tetragonal AgMg2InTe4 (I-42m)
functional: r2SCAN+rVV10
isochoric specific heat at 298 K: 0.244 J/(g K)

rutile TiO2, O 1s core-level photoemission
functional: HSE06
binding energy from the valence band top: 526.69 eV

monoclinic Ba2Bi2O2Te3 (C2/m), at a temperature of 300 K
functional: r2SCAN+rVV10
lattice thermal conductivity within one 100 nm grain (a): 0.69 W/(m K)
lattice thermal conductivity within one 100 nm grain (b): 2.1 W/(m K)
lattice thermal conductivity within one 100 nm grain (c): 0.85 W/(m K)

monoclinic CaTe3O8 (C2/c), conduction-band electrons
functional: r2SCAN + SOC
Seebeck coefficient at 900 K (doping 1e+18 per cm³): -705 μV/K
Seebeck coefficient at 900 K (doping 1e+19 per cm³): -508 μV/K
Seebeck coefficient at 900 K (doping 1e+20 per cm³): -316 μV/K
Seebeck coefficient at 900 K (doping 1e+21 per cm³): -141 μV/K

Y6NiBr10 (P-1), holes
functional: r2SCAN + SOC
remark: The undoped crystal's own electrons and holes change the coefficient by 10 μV/K or more up to 10¹⁹ per cm³ at 600 K and up to 10²⁰ at 900 K, and the second set's often at heavier doping and lower temperature too. Those values, of which some even have their sign reversed, hang on the gap, and on giving electrons and holes the same relaxation time. r2SCAN usually makes a gap too narrow. HSE06 gives these bands a gap of 0.86 eV
highest power factor over relaxation time (300 K): 7.9 ×10¹⁰ W/(m K² s)
highest power factor over relaxation time (600 K): 11 ×10¹⁰ W/(m K² s)
highest power factor over relaxation time (900 K): 11 ×10¹⁰ W/(m K² s)

tetragonal BaSr2CaSb2O (I4mm)
functional: HSE06 + SOC
undoped conductivity over relaxation time (a, 600 K): 2.5e-05 ×10¹⁸ per Ω m s
undoped conductivity over relaxation time (a, 900 K): 0.0026 ×10¹⁸ per Ω m s
undoped conductivity over relaxation time (c, 600 K): 2.9e-06 ×10¹⁸ per Ω m s
undoped conductivity over relaxation time (c, 900 K): 0.00032 ×10¹⁸ per Ω m s

trigonal K1.5Na0.5SeO4, hole transport
functional: HSE06 + SOC
remark: The holes are so heavy that they may hop rather than move in bands, which the calculation assumes
Seebeck coefficient at 600 K (doping 1e+18 per cm³): 874 μV/K
Seebeck coefficient at 600 K (doping 1e+19 per cm³): 675 μV/K
Seebeck coefficient at 600 K (doping 1e+20 per cm³): 477 μV/K
Seebeck coefficient at 600 K (doping 1e+21 per cm³): 279 μV/K

monoclinic ordered CdGeAs0.5P1.5 (C2), conduction-band electrons
functional: r2SCAN + SOC
Seebeck coefficient at 300 K (doping 1e+18 per cm³): -186 μV/K
Seebeck coefficient at 300 K (doping 1e+19 per cm³): -60 μV/K
Seebeck coefficient at 300 K (doping 1e+20 per cm³): -70 μV/K

orthorhombic NiMnO2(OH) (Cmc21), at a temperature of 300 K
functional: r2SCAN+U
median free path (heat carriers): 41 nm
median speed (heat carriers): 3.6 km/s
median lifetime (heat carriers): 11 ps

orthorhombic LiSiON (Pca21)
functional: r2SCAN
energy above hull: 0.0 meV/atom
cohesive energy: 5.51 eV/atom
density: 2.76 g/cm³

suolunite (Ca2Si2O5(OH)2·H2O) (Fdd2), at 300 K
functional: r2SCAN
cubic forces at classical thermal displacements percent of harmonic: 16
four phonon percent of heat carrying phonons scattering: 18
tunnelling percent of conductivity: 38

orthorhombic KFe2S3 (Cmcm)
functional: r2SCAN
net moment: 0.00 μB/atom